Computed values

HfSrO$_{3}$ (Amm2, no. 38); GLLB-SC; computed band gap 6.80 eV; vs experiment: HfSrO3 (cubic perovskite, Pm-3m): band gap 6.1 eV
Co3NiSi8 (Cmmm), +1.5% uniaxial strain along [100]; revPBE; computed band gap 0.00 eV
InScAl2N4 (P-42m); PW91; computed band gap 2.25 eV
SnCdPSb (R3m, no. 160); PBE+D3(BJ); formation energy 0.00 eV/atom
t-Se, -1% axial strain in the [0001] direction; PBEsol+D3(BJ); effective mass of electrons 0.09 mₑ
α-FeBiO$_{3}$; HSE06; computed band gap 3.27 eV
TaScS$_{2}$ (P$\bar{3}$m1, no. 164); PBE; K$_{0}$ 142 GPa
Sn$_{2}$Ge$_{5}$Si$_{5}$ (P1, no. 1); LDA; computed band gap 0.00 eV
GaPtLi$_{2}$ (F$\bar{4}$3m, no. 216); PBEsol; elastic stiffness coefficient c$_{44}$ 65.08 GPa; Poisson's ratio (Hill) 0.327
Ga$_{3}$Se$_{2}$S, 2D form, biaxial in-plane strain ε = -1.5%; GLLB-SC; computed minimum vertical band gap 3.692 eV
4H-SiC, under an applied pressure of 2.5 GPa; HSE06@PBE; computed band gap 3.18 eV; vs experiment: SiC (4H, P63mc) at ambient pressure: band gap 3.25 eV (298 K)
LiAuSe (P63/mmc); HSEsol; computed band gap 0.00 eV